Calculated properties

Sb4Te3 (space group #166), dilute Si dopant by r2SCAN+rVV10 (remark: it replaces Sb) → ΔH_soln (at solute saturation) 0.58 eV, solute relaxation volume -16.0 Å³ per solute atom